Computed values

wurtzite GaN (P63mc), interstitial H, charge 0, spin 1/2, about C3v symmetry, nucleus: Ga with 4 N at 1.94 to 1.95 Å, 4.06 Å from the atom with the most spin, mean of 3 alike / r2SCAN on HSE06 geometries (remark: this charge is never the stable one) / quadrupole coupling eQVzz/h of ⁶⁹Ga: 2.45 MHz / net spin on the atom (in its Voronoi cell): 0.014 electrons
pristine p(2×2)-reconstructed Si(100) with buckled dimers, surface Si atom (bonded to 3 Si, and to Ge of the adsorbate; 0.3 Å below the adsorbate-free surface's top heavy atom) beside reacted GeH4 (split into GeH3 (on Si) and H (on Si)), at a coverage of 0.85/nm² / r2SCAN+rVV10 (remark: other products may be lower) / shortest bond length Si-Si: 2.35 Å / longest bond length Si-Si: 2.38 Å / bond length Si-Ge (to the adsorbate): 2.37 Å
orthorhombic zirconium monosilicide (Cmcm), 0.2 at% Si above stoichiometry / PBEsol + dilute-defect thermodynamics (remark: the same calculation in r2SCAN missed its lab check on diffusion in compounds; a lower path may exist) / effective activation energy at 300 °C of diffusion by the Zr vacancy, formation plus migration (along a): 4.33 eV / effective activation energy at 300 °C of diffusion by the Si antisite-vacancy pair, formation plus migration (along a): 3.48 eV / effective activation energy at 300 °C of diffusion by the Zr interstitial, formation plus migration (along a): 10.83 eV
interstitial H in amorphous In-Ga-Zn-O with an In:Ga:Zn atomic ratio of 4:2:3, charge state -1, OH group bound to Ga (1.90 Å) and Zn (1.96 Å) through O, H···O distance to the next O 2.02 Å / r2SCAN (remark: a learned potential made the glass; this method's wavenumbers just missed their lab check) / harmonic O-H stretch wavenumber: 3448 cm-1 / O-H bond length: 0.981 Å / Bader charge of H: 0.61 e
gaseous PH(OH)⁺, singlet, cation of: hydrido(hydroxo)phosphorus / ωB97X-D3(BJ) / Hirshfeld charge on the P atom: 0.74 e / Hirshfeld charge on the lone H on the central P: 0.08 e / Hirshfeld charge on the hydroxo ligand: 0.18 e
amorphous Si3N4 with 4.3 NH2 and 4.3 NH per nm², O atom (in C4H8O; bonded to C, and to Si of the surface) of reacted butanal (inserted into a surface Si-N bond), coverage 0.86 per nm² / r2SCAN on r2SCAN+rVV10 geometries (remark: one small patch, and a learned potential made the glass; the surface is metastable, as it has a lower form; other products may be lower) / Bader charge of O (ground state): -1.41 e / Bader charge of O (with the core hole, counting its charge): -0.82 e / adsorbate's gain of Bader electrons with the core hole (which overstates the charge transfer): 0.32
gaseous MoBr2(CO)2, name: dibromodicarbonylmolybdenum / B2GP-PLYP-D3(BJ)//ωB97X-D3(BJ) (remark: the singlet is spin-contaminated, so the true gap is probably about twice this) / electronic energy of the singlet relative to the triplet: 0.17 eV
interstitial O at the Σ7 (321)[-111] symmetric tilt grain boundary in CsCl-type NiAl, number of solute atoms per unit GB area = 1.09 nm⁻² / r2SCAN (remark: not checked against measurements) / segregation energy from the same sort of site in bulk NiAl (negative if bound) (most stable site): -1.55 eV
pristine anatase TiO2(101), ordered monolayer of the alcohol C12H26O (R-OH → RO* + H*, R = dodecyl, H* on a surface anion), coverage 3.45 molecules nm⁻², 2 per surface cell / rev-vdW-DF2 (remark: this kind of calculation missed its lab check; such changes were mostly too negative; protons moved, so the layer isn't quite the equation's product) / change in work function on coating (the step in the vacuum level, with no band bending): -1.78 eV
amorphous Y2O3/amorphous SiO2 heterostructure, O atom (bonded to 4 Y at 2.21 to 2.25 Å; 1.3 Å into the amorphous Y2O3 from the interface) in a stack / r2SCAN ΔSCF on HSE06 geometries (remark: atoms' shifts narrowly missed their lab check; one small model of the interface) / core-level O 1s binding-energy shift (relative to the mean line inside the amorphous Y2O3): 0.38 eV
ruthenium interstitial in amorphous Ta2O5, energetically preferred site of each cell, arithmetic mean over cells / PBEsol on r2SCAN geometries (remark: not checked against measurements; a learned potential made the glass; charge or spin leaves the guest in some cells; this method may prefer other sites; inside a band) / transition level above valence band (0/-1): 3.46 eV
4H-SiC (P63mc) with Bi on 2.08% of the C sites (1.0×10²¹ cm⁻³), periodic array of neutral dopants, site beside 4 Si (hexagonal), at the undoped r2SCAN lattice, site symmetry 3m, no spin-orbit coupling / r2SCAN (remark: not checked against measurements; another form is close in energy, and other methods may prefer it) / shift on doping of the lowest level into which the conduction band edge splits: -0.558 eV / spectral weight of the lowest level into which the conduction band edge splits: 19 % / shift on doping of the second-lowest level into which the conduction band edge splits: -0.126 eV / spectral weight of the second-lowest level into which the conduction band edge splits: 11 % / shift on doping of the third-lowest level into which the conduction band edge splits: 0.036 eV / spectral weight of the third-lowest level into which the conduction band edge splits: 63 %